Calculated properties

substitutional N on the O site near the amorphous Al₂O₃/bixbyite In₂O₃(001) interface, in the bixbyite In₂O₃ region, d = 2.5 Å from interface 1 by TASK (remark: one site in one model; a metastable level in HSE06; includes a wider rearrangement of the stack; an unsure charge correction; the same calculation in HSE06 missed its lab check) -> E(+4/+3) − E_V in bixbyite In₂O₃ 1.51 eV